Simulation summary

Tl substituting for In in Cs2InCl5 (space group I4mm) (1 in 4) was studied in HSE06, where its calculated max. energy gap near E_F equals 3.948 eV and its calculated E_gap (HOMO-LUMO) equals 3.948 eV.

Within r²SCAN+rVV10, a substitutional manganese impurity at the tungsten site (Mn_W) in inverse trirutile WV2O6 (1 out of 4) is found to have a mean density of states in a window of roughly ±0.4 eV centred on E_F of 0.365 states/eV per atom, a spin polarization near the Fermi level of 99.12 %, a net magnetic moment of the simulation cell (spin only) of 17 μ_B and a largest atomic spin magnetic moment of 3.701 μ_B.

A (010)-oriented surface of MgZn4Se4Te (space group Imm2, no. 44) (8.2 Å slab) was studied in LDA (remark: doubtful: it includes the strain energy of another functional's geometry), where its surface energy equals 0.53 J/m^2.

Se substituting for Te (site 4 of 4) in TiGeTe4 (space group Cmc21) (1 in 24) was studied in r²SCAN+D3(BJ)-ATM, where its calculated max. energy gap near E_F equals 0.361 eV and its calculated E_gap (HOMO-LUMO) equals 0.361 eV.